With RPBE, we obtain for MgInAlO4 (space group R3m) a reciprocal of the direction-averaged inverse hole effective mass of 2.774 mₑ. Calculations on rock-salt LiCl (space group Fm-3m) (+2.4% (001) biaxial strain) with LDA (remark: doubtful) yield a reciprocal of the direction-averaged inverse hole effective mass of 1.098 mₑ. Calculations on BeTe (space group F-43m) with PBE+D3 yield a reciprocal of the direction-averaged inverse hole effective mass of 0.268 mₑ. Calculations on rock-salt SrTe (space group Fm-3m) (at 1 gigapascals) with MS2 yield a reciprocal of the direction-averaged inverse hole effective mass of 0.381 mₑ. With RPBE, we obtain for CdInAlO4 (space group R3m) a reciprocal of the direction-averaged inverse hole effective mass of 3.354 mₑ. In experiments on unstrained CdTe (F-43m), the hole mass is 0.63 m_e. With GGA-PBEsol, we obtain for zinc-blende CdTe (space group F-43m) (+1.5% biaxial strain in the (001) plane) a reciprocal of the direction-averaged inverse hole effective mass of 0.125 mₑ, a strain energy per atom of 1.718 meV per atom and an average in-plane stress (σxx + σyy)/2 (tensile > 0) of 0.581 GPa. Measurements on unstrained C (diamond, Fd-3m) find a hole mass of 0.75 m_e (Hall effective mass). With GFN1-xTB (tight binding), we obtain for cubic diamond (C) (uniaxial strain ∥ [001]: -0.8%) a reciprocal of the direction-averaged inverse hole effective mass of 0.418 mₑ, a strain energy per atom of 1.080 meV per atom and an axial stress under uniaxial loading (tensile positive) of -7.759 GPa. With GLLB-SC, we obtain for CaAlSiH (space group P3m1) (on the lattice of SrAlSiH) a reciprocal of the direction-averaged inverse hole effective mass of 0.612 mₑ.